{"compound": "Ga-Zn-O in the amorphous phase (Ga:Zn at. ratio 5:1)", "system": "H on metal at an O vacancy holding two H (charge 0)", "method": "r2SCAN", "remark": "such values missed their lab check, which had only other elements; a learned potential made the glass; some sites include a lasting rearrangement of the glass", "mean magnitude of the ²H quadrupolar coupling constant C_Q over 16 sites [MHz]": 0.075, "min. absolute ²H QCC (C_Q, 16 sites) [MHz]": 0.036, "maximum magnitude of the ²H quadrupolar coupling constant C_Q over 16 sites [MHz]": 0.102, "variability (1 SD) in the magnitude of the ²H QCC (C_Q) across 16 sites [MHz]": 0.018, "mean abs(C_Q) of ²H over 3 sites coordinated by 1 Ga [MHz]": 0.075, "mean abs(C_Q) of ²H over 9 sites coordinated by 2 Ga [MHz]": 0.074}